r2SCAN+rVV10 gives cubic TiC (100) on cubic VH2 (111) a work of separation per unit area of 1.75 J m-2, a minimum atom–atom distance between film and substrate of 1.97 Å and a work function difference (TiC minus VH2) of 0.0422 eV.
r2SCAN+rVV10 predicts that Ca4Pb3Sn in P4/mmm (partner: GaN(10-10)) has an adhesion energy per unit area on GaN(10−10) at the r²SCAN+rVV10 level of 2.02 J m-2.
r2SCAN predicts that In4GaN5 in #4 has an incompressibility of 150 GPa.
r2SCAN gives CsRb2YNb2O8 in #164 a V/N of 19.2 Å³/atom.
r2SCAN+rVV10 with HSE06 band edges predicts that a hexagonal Zr (10-10) contact on hexagonal GaN (10-10) (remark: this method failed a lab check: a barrier's change between two metals on one substrate) has an n-type Schottky barrier height of 1.16 eV and a p-type Schottky barrier height of 2.04 eV.
r2SCAN predicts that MgHg2ZnS4 in Pmn21 has a total magnetic moment per atom of 0.00 Bohr magnetons per atom.
r2SCAN+rVV10 predicts that cubic ZrO2 (111) on TiO2 (100) [P42/mnm] has a work of separation per unit area of 1.50 J m-2, a minimum atom–atom distance between film and substrate of 1.80 Å and a dipole potential step across the interface of -0.720 eV.
r2SCAN+rVV10 with HSE06 band edges gives P63mc BeO(10-10) on R-3m Sr2NBr(10-14) a valence-band edge of BeO above that of Sr2NBr of -3.21 eV and a conduction-band edge of BeO above that of Sr2NBr of 3.50 eV.